Compound	Functional	Remark	Result
reaction Mo((CH3)3CN)2(N(CH3)2)* → Mo((CH3)3CN)2* + N(CH3)2* on Mo(110)	harmonic transition-state theory on r2SCAN+rVV10//rev-vdW-DF2	the same calculation in rev-vdW-DF2 missed its lab check on barriers; a ligand is bound by another atom than usual	common logarithm of the rate constant of the back reaction in s⁻¹ per site, at 300 °C and unit coverages 0.6
reaction Ti(N(CH3)2)3(Cp)* → Ti(N(CH3)2)2(Cp)* + N(CH3)2* on Si-terminated C54-TiSi2(111)	harmonic transition-state theory on RPBE//rev-vdW-DF2	-	common logarithm of the rate constant of the back reaction in s⁻¹ per site, at 300 °C and unit coverages 7.1; log10 of the reactive uptake coefficient per gas-surface collision at T = 300 °C -18.1
*CH3CH(CH3)C(CH3)CH3 → *CH3C(CH3)C(CH3)CH3 + *H over Ru(10-11)	harmonic transition-state theory on RPBE//rev-vdW-DF2	-	common logarithm of the rate constant of the back reaction in s⁻¹ per site, at 300 °C and unit coverages 7.9